First-principles data

1. C2H7FeO8P (P2_1/c): r2SCAN+U+rVV10 elastic constant (C11) 76.9 GPa, elastic constant (C12) 23.9 GPa, elastic constant (C13) 28.7 GPa, elastic constant (C22) 104 GPa, elastic constant (C23) 42.5 GPa, elastic constant (C33) 83.8 GPa
2. ordered ZnSe0.75S0.25 (P-43m): r2SCAN + spin-orbit coupling valence split off energy 0.31 eV, valence spin splitting 0.00 meV, conduction spin splitting 0.00 meV
3. U2Co3Ge (P6_3/mmc): r2SCAN sizes of spin moments (with spin-orbit coupling, U) 0.82 μB, sizes of spin moments (with spin-orbit coupling, Co) 0.58 μB
4. RbLiCd3O4 (Cm): r2SCAN volume 15.5 Å³ per atom